{"compound": "NiCuSb2", "space_group": "P-3m1, #164", "system": "ε_biax = -1% in the (11-20) plane", "method": "rev-vdW-DF2", "density of states within about 0.2 eV of the Fermi energy [states/eV per atom]": 0.409, "mean carrier speed at the Fermi energy [10⁵ m/s]": 6.936, "energy relative to the unstrained structure [meV atom⁻¹]": 1.839, "average in-plane stress (tensile positive) [GPa]": -1.546}
{"compound": "IrO2", "space_group": "P42/mnm, #136", "method": "r²SCAN", "remark": "without LO-TO splitting", "ω_max(Γ) [cm^-1]": 755, "lab value": "highest zone-centre phonon = 752 cm⁻¹ (rutile, A1g, highest of Raman-active modes only, Raman scattering)"}
{"compound": "LaMg2Zn2", "space_group": "I4/mmm, #139", "method": "PBEsol", "theoretical band gap E_g [eV]": 0.00}
{"compound": "CdHgZn5Te7", "space_group": "R3m, #160", "method": "PBEsol", "cell volume per atom [Å³ per atom]": 29.7}
{"compound": "MgYAu2Cd2", "space_group": "P-3m1, #164", "system": "ε_biax = +1.5% in the (0001) plane", "method": "LDA", "softest optical mode frequency at q = 0 (negative if unstable) [cm^-1]": 51.89}
{"compound": "Pt4Hg", "space_group": "R-3m, #166", "method": "OFR2", "density of states within about 0.2 eV of the Fermi energy [states/eV per atom]": 1.320}
{"compound": "Cd4S3Se", "space_group": "Cm, #8", "method": "PBEsol", "softest optical mode frequency at q = 0 (negative if unstable) [cm^-1]": 37.21}
{"compound": "Ti4ZnInP2", "space_group": "P-6m2", "method": "r²SCAN", "softest optical mode frequency at q = 0 (negative if unstable) [cm^-1]": 74.74}
{"compound": "Sn2SSe3", "space_group": "C2/m, #12", "method": "PET-MAD-S 1.6+D3(BJ) (machine-learned potential)", "softest optical mode frequency at q = 0 (negative if unstable) [cm^-1]": 42.04}
{"compound": "LaY3Pd4O10", "space_group": "Pm, #6", "system": "ε_biax = +1.2% in the (001) plane", "method": "r²SCAN", "static dielectric constant ε_0": 18.4}
{"compound": "Ti8Mo2NiPt", "space_group": "I4/mmm", "system": "-0.75% biaxial strain in the (100) plane", "method": "EAM (force field)", "remark": "without LO-TO splitting", "ω_max(Γ) [cm^-1]": 300}
{"compound": "CsK3NaH5", "space_group": "Cm, #8", "method": "r²SCAN", "cell volume per atom [Å³ per atom]": 23.1}
{"compound": "SnSi7", "space_group": "P3m1", "method": "GFN1-xTB (tight binding)", "cell volume per atom [Å³ per atom]": 23.0}
{"compound": "Zn2TiSe2S2", "space_group": "Fmm2, #42", "method": "PET-OMat-S (machine-learned potential)", "formation energy [eV/atom]": -0.82}
{"compound": "Au3Sn2In", "space_group": "P-6m2, #187", "method": "PBEsol", "cell volume per atom [Å³ per atom]": 22.0}
{"compound": "Zr3B4", "space_group": "Immm, #71", "system": "lattice parameters set to Nb3B4 values", "method": "HSE06", "density of states within about 0.2 eV of the Fermi energy [states/eV per atom]": 0.334}
{"compound": "Sc2ZnGeO6", "space_group": "R3, #146", "method": "rigid-ion Morse (force field)", "remark": "without LO-TO splitting", "ω_max(Γ) [cm^-1]": 802}
{"compound": "BaCd2CuO4", "space_group": "Amm2, #38", "method": "r²SCAN", "mean Cd–neighbor distance (4 nearest neighbors) [Å]": 2.179}
{"compound": "Be2HgZnS4", "space_group": "P3m1, #156", "method": "r²SCAN", "cell volume per atom [Å³ per atom]": 18.3}
{"compound": "CdMgSSe", "space_group": "Pm, #6", "method": "PBEsol", "K_0 [GPa]": 54}
{"compound": "RuRh2In3", "space_group": "P4/mmm", "method": "HISS", "theoretical band gap E_g [eV]": 0.00}
{"compound": "CsPbBr3", "space_group": "I4/mcm, #140", "system": "(110) biaxial strain, ε_∥ = +1.6%, ε_⊥ = 0", "method": "PBEsol", "energy relative to the unstrained structure [meV atom⁻¹]": 3.362, "average in-plane stress (tensile positive) [GPa]": 0.823}
{"compound": "ScAl2CNO", "space_group": "R-3m, #166", "system": "-3% axial strain in the [11-20] direction", "method": "PBEsol", "energy relative to the unstrained structure [meV atom⁻¹]": 10.18, "axial stress under uniaxial loading (tensile positive) [GPa]": -9.785}
{"compound": "Mn4Zn3GaPb4", "space_group": "Amm2, #38", "method": "PBEsol", "remark": "not the ground state", "longitudinal sound velocity v_l (polycrystalline) [km s⁻¹]": 3.546, "speed of sound (shear waves, polycrystal) [km s⁻¹]": 2.058, "Debye temperature from elastic constants [K]": 260.3}